DFT results

formula; space group; functional; formation energy from the elements [eV per atom]; experiment
Pd8Ge2Si; C2/m; r2SCAN; -0.50; -
Ag2AsS2; Pc; r2SCAN+rVV10; -0.15; -
MgHgO2; R-3m; r2SCAN; -1.69; -
Cd2Sn2As3P; C2; HSEsol; -0.17; -
Li2SnSiS4; Cm; r2SCANh; -1.03; -
Ta3B2; P4/mbm; r2SCAN+rVV10; -0.76; -
Fe5Ga2Si; I4/mmm; r2SCAN; -0.12; -
CaHf5O11; Cmcm; r2SCAN; -3.68; -
InAl2Sb3; Cc; r2SCANh; -0.30; -
Ca2LaRuO6; Pc; r2SCAN; -2.72; -
cubic strontium titanate; Pm-3m; HSE06; -3.27; formation enthalpy = -398.9 kcal/mol
Ca2ZrTiGe2O10; P-1; r2SCAN; -2.92; -
KAu3In4; P4/mmm; r2SCAN; -0.33; -
GaAlTe3; Cc; r2SCAN; -0.48; -
Ca2Au6Si3; R-3c; r2SCAN; -0.46; -
molybdenum tribromide (MoBr3); P63/mcm; r2SCAN+U+rVV10; -0.86; MoBr3 (phase not stated): formation enthalpy = -0.736 eV/atom (298 K)